First-principles data

ZrTe, neutral zirconium on the tellurium site (Zr_{Te}) in a sheet, simulation box of 36 atoms | DFT-HSE06 (remark: doubtful) | electron affinity (EA): 3.63 eV
wolframite-type FeMoO4, (001) surface, 9.8-Å-thick slab | DFT-HSE06 (remark: doubtful: the cells may be in different spin or electronic states, so their differences needn't come from the stated change) | electron affinity (EA): 5.65 eV
CuIn2Se3Cl (space group Cm), (010) surface, 10.2 Å film | DFT-HSE06 | electron affinity (EA): 4.28 eV
Cs2RbMnO4 (space group Imm2, #44), (100) surface, 12.5-Å-thick slab | HISS | electron affinity (EA): 1.45 eV
KBiSTe (space group R3m, #160), (11-20) surface, 6.4-Å-thick slab | DFT (LDA) | electron affinity (EA): 3.44 eV
Ca3N2 (space group C2/m, #12), (100) surface, 12.1-Å-thick slab | DFT-PBEsol | electron affinity (EA): 2.07 eV
NaLiSeO4 (space group I-4, #82), (100) surface, 13.2-Å-thick slab | DFT-HSE06 | electron affinity (EA): 2.88 eV
CoPTe (space group P2_13, #198), (001) surface, 5.8-Å-thick slab | WC | electron affinity (EA): 4.58 eV
wurtzite MgS (space group P6_3mc, #186), (11-20) surface, 10.1-Å-thick slab | HSEsol | electron affinity (EA): 2.74 eV
CsHg2GaSe4 (space group I222), (001) surface, 13.7 Å film | DFT-PBEsol | electron affinity (EA): 4.09 eV
SnSSe (space group P2/m, #10), freestanding sheet, 1 monolayer | DFT-r2SCAN | electron affinity (EA): 5.15 eV
NiAs-type MgSe (space group P63/mmc), (10-10) surface, 10.0 Å film | HISS+SOC | electron affinity (EA): 3.55 eV
PdZnF6 (space group R-3), (11-20) surface, 10.0 Å film | HISS | electron affinity (EA): 7.52 eV
NaInSi2O6 (space group C2/c), (001) surface, 10.3 Å film | vdW-DF2 | electron affinity (EA): 4.82 eV
BaAg4As2 (space group P4_2/mnm, #136), (001) surface, 4.3-Å-thick slab | DFT-r2SCAN | electron affinity (EA): 1.66 eV
Sr5Se4Te (space group I4/m, #87), (001) surface, 9.4-Å-thick slab | HSEsol | electron affinity (EA): 2.07 eV
InGa2AlSe6 (space group C2/c, #15), (001) surface, 13.0-Å-thick slab | mBEEF | electron affinity (EA): 4.99 eV
SrSO3 (space group P2_1/m, #11), (010) surface, 5.3-Å-thick slab | DFT-r2SCAN | electron affinity (EA): 1.27 eV
SrSiAs2, film with its surfaces parallel to the (110) planes, slab thickness of about 10 Å, indexed in the ordered cell, As atoms nearest the surface replaced with Bi | DFT-r2SCAN | electron affinity (EA): 3.44 eV
Tl2MnSiSe4 (space group I-42m), (100) surface, 7.9 Å film | DFT-PBEsol (remark: not the ground state) | electron affinity (EA): 4.94 eV
Mg3SSe2 (space group Cc), (010) surface, 18.6 Å film | DFT-PBEsol | electron affinity (EA): 3.47 eV
NaF3 (space group R-3m, #166), (11-20) surface, 5.6-Å-thick slab | DFT-r2SCAN | electron affinity (EA): 5.81 eV
La3CuO6, film with its surfaces parallel to the (110) planes, thickness t ≈ 10 Å (ordered-cell indices) | DFT-PBEsol | electron affinity (EA): 4.47 eV
YTeBr (space group Pmmn, #59), freestanding sheet, 2L | mBEEF | electron affinity (EA): 4.08 eV